DFT results

Task: estimate the DD-r2SCAN result for O at an interstitial site paired with In on a lattice site (Oᵢ–In_Si) in diamond cubic Si (net spin 1 μB at charge 0 and 0 μB at charge -1) (remark: the pair isn't bound at some charges; one vibration describes it poorly; from an extrapolated curve; such values missed their lab check).
Answer: S (q = 0, from the q = -1 geometry) 11

Task: estimate the r2SCAN meta-GGA result for H at an interstitial site (Hᵢ) in sphalerite ZnSe (net spin 0 μB at charge +1 and 1 μB at charge 0) (remark: a lower electronic state was found; one charge is never the lowest (negative U); one vibration describes it poorly; from an extrapolated curve; such values missed their lab check).
Answer: S (q = 0, from the q = +1 geometry) 49

Q: What does DD-r2SCAN give for F at an interstitial site paired with Al incorporated on the Si sublattice (Fᵢ–Al_Si) in quartz (SiO₂) (P3₂21) (net spin 1 μB at charge -1 and 0 μB at charge -2) (remark: it has rearranged away from the named sites; the pair isn't bound at some charges; one vibration describes it poorly; such values missed their lab check)?
A: The S (q = -1, from the q = -2 geometry) is 80, the effective vibrational energy ħΩ of the charge -1 state along the -1/-2 configuration coordinate is 19 meV, the S (q = -2, from the q = -1 geometry) is 84, the effective vibrational energy ħΩ of the charge -2 state along the -1/-2 configuration coordinate is 22 meV, the FWHM at 0 K of the luminescence from electron capture by a centre of charge -1 is 0.55 eV and the 0 K emission peak width (FWHM) for capture of a VBM hole by the -2 charge state is 0.54 eV.

Task: estimate the r2SCAN meta-GGA result for a Ga-site vacancy paired with S incorporated on the O sublattice (V_Ga–S_O) in monoclinic Ga₂O₃ (on the Ga site with 4 O neighbours at a mean 1.84 Å and the O site with 3 Ga neighbours at a mean 1.91 Å, net spin 0 μB at charge -1 and 1 μB at charge -2, in a metastable form at charge -1) (remark: the same atoms are lower as another defect; a lower electronic state was found; one charge is never the lowest (negative U); one vibration describes it poorly; from an extrapolated curve; such values missed their lab check).
Answer: S (q = -2, from the q = -1 geometry) 74

Task: estimate the DD-r2SCAN result for Tc incorporated on the Zr sublattice (Tc_Zr) in m-ZrO₂ (net spin 1 μB at charge -2 and 2 μB at charge -3) (remark: the spin is unsure; a lower electronic state was found; one charge is never the lowest (negative U); one vibration describes it poorly; from an extrapolated curve; such values missed their lab check).
Answer: S (q = -3, from the q = -2 geometry) 80

Q: What does HSE06 hybrid DFT give for N incorporated on the O sublattice (N_O) in anatase TiO₂ (I4₁/amd) (net spin 2 μB at charge +3 and 1 μB at charge +2, in a metastable form at charge +3) (remark: one charge is never the lowest (negative U); one vibration describes it poorly; such values missed their lab check)?
A: The S (q = +3, from the q = +2 geometry) is 53, the effective vibrational energy ħΩ of the charge +3 state along the +3/+2 configuration coordinate is 25 meV, the S (q = +2, from the q = +3 geometry) is 52, the effective vibrational energy ħΩ of the charge +2 state along the +3/+2 configuration coordinate is 28 meV and the FWHM at 0 K of the luminescence from electron capture by a centre of charge +3 is 0.47 eV.

Q: What does r2SCAN meta-GGA give for F at an interstitial site paired with Al incorporated on the Si sublattice (Fᵢ–Al_Si) in 4H-SiC (P6₃mc) (on the hexagonal site of Si, net spin 0 μB at charge 0 and 1 μB at charge -1, in a metastable form at charge 0) (remark: a lower electronic state was found; one charge is never the lowest (negative U); one vibration describes it poorly; from an extrapolated curve; such values missed their lab check)?
A: The S (q = -1, from the q = 0 geometry) is 92.

Task: estimate the HISS result for As incorporated on the Zn sublattice (As_Zn) in B4 ZnO (net spin 1 μB at charge +2 and 0 μB at charge +1) (remark: one charge is never the lowest (negative U); one vibration describes it poorly; such values missed their lab check).
Answer: S (q = +2, from the q = +1 geometry) 32, effective vibrational energy ħΩ of the charge +2 state along the +2/+1 configuration coordinate 45 meV, S (q = +1, from the q = +2 geometry) 52 and effective vibrational energy ħΩ of the charge +1 state along the +2/+1 configuration coordinate 30 meV